DFT results

- Ta$_{5}$Si$_{3}$/diamond(110) Schottky contact: r2SCAN meta-GGA areal energy density of the interface 4.06 J m⁻²
- RuAl/AlGaSb$_{2}$(001) Schottky contact: r2SCAN meta-GGA areal energy density of the interface 0.76 J m⁻²
- WC/H-terminated diamond(110) Schottky contact: r2SCAN meta-GGA areal energy density of the interface 3.08 J m⁻²
- HfRh/3C-SiC(100) Schottky contact: r2SCAN meta-GGA areal energy density of the interface 0.75 J m⁻²
- Ta$_{2}$AlC/Ge(111) Schottky contact: r2SCAN meta-GGA areal energy density of the interface 0.74 J m⁻²
- InBi on CdTe(001): r2SCAN meta-GGA areal energy density of the interface 0.13 J m⁻²
- Gd3Si5 on Ge(111): r2SCAN meta-GGA areal energy density of the interface -0.42 J m⁻²
- CuAl$_{2}$/GaN(000$\bar{1}$) Schottky contact: r2SCAN meta-GGA areal energy density of the interface -0.94 J m⁻²
- Ir/O-terminated diamond(100) Schottky contact: r2SCAN meta-GGA areal energy density of the interface 1.50 J m⁻²
- CaBi$_{2}$/ZnTe(001) Schottky contact: r2SCAN meta-GGA areal energy density of the interface -0.49 J m⁻²
- Ru$_{2}$Si/Si(111) Schottky contact, with segregated Hf: r2SCAN meta-GGA areal energy density of the interface -0.28 J m⁻²
- HfRh$_{3}$/ZnO(000$\bar{1}$) Schottky contact: r2SCAN meta-GGA areal energy density of the interface -0.65 J m⁻²
- TiNi$_{3}$/GaN(000$\bar{1}$) Schottky contact: r2SCAN meta-GGA areal energy density of the interface 1.66 J m⁻²
- CuAl$_{2}$/InGaP$_{2}$(001) Schottky contact: r2SCAN meta-GGA areal energy density of the interface 0.51 J m⁻²
- ZrAg/ZnO(10$\bar{1}$0) Schottky contact: r2SCAN meta-GGA areal energy density of the interface -3.61 J m⁻²
- RhSi/Si(111) Schottky contact, with segregated Sb: r2SCAN meta-GGA areal energy density of the interface 1.03 J m⁻²
- W/Ga$_{2}$AsSb(001) Schottky contact: r2SCAN meta-GGA areal energy density of the interface 1.85 J m⁻²
- CoSi$_{2}$/Si(100) Schottky contact, with segregated As: r2SCAN meta-GGA areal energy density of the interface 1.17 J m⁻²
- YGa/3C-SiC(100) Schottky contact: r2SCAN meta-GGA areal energy density of the interface 1.41 J m⁻²
- HfSi/BAs(001) Schottky contact: r2SCAN meta-GGA areal energy density of the interface 0.85 J m⁻²
- Pb/ZnSe(110) Schottky contact: r2SCAN meta-GGA areal energy density of the interface 0.30 J m⁻²
- MoIr/GaN(000$\bar{1}$) Schottky contact: r2SCAN meta-GGA areal energy density of the interface 2.23 J m⁻²
- PdAs2 on AlGaN2(0001): r2SCAN meta-GGA areal energy density of the interface 1.84 J m⁻²
- TiNi on c-BN(001): r2SCAN meta-GGA areal energy density of the interface 2.73 J m⁻²